First-principles data

Calculations on Hg6Cr2O9 (P212121) with r2SCAN+U yield an average Hg Bader charge of 0.65 e, an average Cr Bader charge of 2.17 e and an average O Bader charge of -0.92 e. With r²SCAN, we obtain for LaMg4Rh2 (P42/mnm) an average La Bader charge of 1.34 e, an average Mg Bader charge of 1.34 e and an average Rh Bader charge of -3.34 e. Calculations on Cs2LiMo3F12 (R-3m) with r2SCAN+U yield an average Cs Bader charge of 0.95 e, an average Li Bader charge of 0.93 e, an average Mo Bader charge of 2.17 e and an average F Bader charge of -0.78 e. With r²SCAN, we obtain for Ti2Co2Ni (Cmcm) an average Ti Bader charge of 1.34 e, an average Co Bader charge of -0.81 e and an average Ni Bader charge of -1.06 e. Calculations on Ca2GaBr (P21/m) with r2SCAN+rVV10 yield an average Ca Bader charge of 1.35 e, an average Ga Bader charge of -1.77 e and an average Br Bader charge of -0.93 e. Calculations on Zr3Pd2Al4 (C2/m) with r²SCAN yield an average Zr Bader charge of 1.29 e, an average Pd Bader charge of -2.48 e and an average Al Bader charge of 0.27 e. Calculations on TlYBr4 (C2/m) with r2SCAN+rVV10 yield an average Tl Bader charge of 0.70 e, an average Y Bader charge of 2.09 e and an average Br Bader charge of -0.70 e. Calculations on C13H14N2O3S (P-1) with r2SCAN+rVV10 yield an average C Bader charge of 0.34 e, an average H Bader charge of 0.13 e, an average O Bader charge of -1.20 e, an average N Bader charge of -1.32 e and an average S Bader charge of -0.05 e.